| formula | symmetry | system | functional | remark | result | experimental value |
|---|---|---|---|---|---|---|
| BiCoSe | P213 | Cl substitutional on Se | r2SCAN with HSE06 band edges | - | (0/+) charge transition level above the VBM 0.79 eV; (0/+) charge transition level below the CBM 0.03 eV | - |
| CsOH·3H2O | P21/c | F substitutional on O, Wyckoff position 4e at (0.3, 0.53, 0.11) | r2SCAN+rVV10 with HSE06 band edges | - | (−/+) charge transition level above the VBM 4.62 eV; (−/+) charge transition level below the CBM 1.89 eV | - |
| (100)-oriented anti-Th3P4-type La4Bi3 surface | - | terminated by a half layer of Bi, with 2 La beneath | r2SCAN+rVV10 | - | Δz of surface Bi (positive away from the slab center) -0.14 Å | - |
| magnesium phosphide (Mg3P2) | Ia-3 | C substitutional on P, on the 8a site, fractional coordinates 0, 0, 0 | hybrid DFT (HSE06) | further charges may be stable | (−/0) charge transition level above the VBM 0.39 eV; (−/0) charge transition level below the CBM 1.85 eV | - |
| BaYCuTe2Se | Cmcm | N substitutional on Te | r2SCAN+rVV10 with HSE06 band edges | further charges may be stable | unpaired electron number in the q = 0 state 1; unpaired electron number in the q = -1 state 0.00 | - |
| (101)-oriented Mn3Co4Ga surface | I4/mmm | terminated by a half layer of Ga, with Co beneath | DFT (r2SCAN) | - | mean of the two principal surface stresses (tension positive) -0.8 N/m | - |
| (20-1)-oriented Sr9Cu2Zn4O14 surface | C2/m | O-terminated, with O and Sr beneath | DFT (r2SCAN) | - | Δz of surface O (positive away from the slab center) -0.41 Å | - |
| Ag2ZnSiO4 | I-4 | (100) surface, ending in O over O and Ag2ZnSi, from the bulk band edges | DFT (r2SCAN) | - | ionisation energy 6.67 eV | - |
| Fe6Ga5 | C2/m | neutral Fe vacancy, site 4e at 0.25 0.25 0, Fe-rich | DFT (r2SCAN) | - | energy of formation 0.93 eV | - |
| La3CuGeS7 | P63 | Mg substitutional on Cu, in the growth limit that most favours this defect | r2SCAN with HSE06 band edges | - | charge-state +1 formation energy (EF at the VB maximum) -0.81 eV; charge-state -1 formation energy (EF at the VB maximum) 4.04 eV | - |
| gallium(III) nitride (GaN) | - | Li substitutional on Ga complexed with a Li substitutional on Ga | hybrid DFT (HSE06) | Li_Ga–Li_Ga(-4) may not be converged | complex binding energy (Li_Ga^{2-} + Li_Ga^{2-} -> (Li_Ga–Li_Ga)^{4-}, > 0 is attractive) -1.99 eV | - |
| (001)-oriented chalcopyrite copper indium sulfide surface | - | terminated by a half layer of CuIn, with 2 S beneath, from the bulk band edges | DFT (r2SCAN) | - | CBM depth below vacuum 4.00 eV | CuInS2 (chalcopyrite, I-42d): electron affinity = 4.04 eV |
| (100)-oriented TlGaI4 surface | P21/c | terminated by 2 I, with Tl beneath, from the bulk band edges | hybrid DFT (HSE06) | - | ionisation energy 6.77 eV | - |
| α-quartz silicon dioxide | - | Ge substitutional on Si complexed with a C substitutional on Si | hybrid DFT (HSE06) | - | complex binding energy (C_Si^{0} + Ge_Si^{0} -> (C_Si–Ge_Si)^{0}, > 0 is attractive) 0.20 eV | - |
| BiNiTeO6 | P-31c | (0001) surface, ending in half a plane of Bi over 3 O | DFT (r2SCAN) | - | mean of the two principal surface stresses (tension positive) -0.2 N/m | - |
| AgMg2AlS4 | I-42m | (001) surface, ending in half a plane of Mg over 2 S | DFT (r2SCAN) | - | surface energy γ 0.91 J m⁻² | - |
| CsTmZnSe3 | Cmcm | H interstitial defect | hybrid DFT (HSE06) | 4f levels left out | (−/+) charge transition level above the VBM 1.79 eV; (−/+) charge transition level below the CBM 1.28 eV | - |
| strontium orthogermanate (Sr2GeO4) | P21/c | vanadium substitutional on Ge, in the growth limit that most favours this defect | r2SCAN with HSE06 band edges | - | charge-state +1 formation energy (EF at the VB maximum) -3.56 eV; charge-state 0 formation energy (EF at the VB maximum) 0.39 eV; charge-state -1 formation energy (EF at the VB maximum) 5.22 eV | - |
| BaTeSe3 | Pnma | (011) surface, ending in Se over Ba | r2SCAN+rVV10 | - | theoretical forbidden gap width at the crystal surface 1.46 eV | - |
| PbUO2(SeO3)2 | Pmc21 | - | r2SCAN with HSE06 band edges | only lower bounds | p-type limit of EF − EV 1.20 eV | - |
| InGaZnO4 | P2/m | Al on Ga's site next to F on O's site, an ordered alloy | DFT (r2SCAN) | - | complex binding energy (Al_Ga^{0} + F_O^{+} -> (Al_Ga–F_O)^{+}, > 0 is attractive) 0.06 eV | - |
| BST50 (BaSrTi2O6) | I4mm | neutral Ti vacancy, Ti-rich | DFT (r2SCAN) | - | energy of formation 13.93 eV | - |
| bixbyite indium(III) oxide | Ia-3 | Zr substitutional on In complexed with a Zr substitutional on In | hybrid DFT (HSE06) | shallow levels aren't counted | only thermodynamically stable charge state 2 e | - |
| gallium(III) phosphide (GaP) | - | O diffusing interstitially, net charge 0 | DFT (r2SCAN) | - | barrier to long-range migration in three dimensions 2.33 eV | - |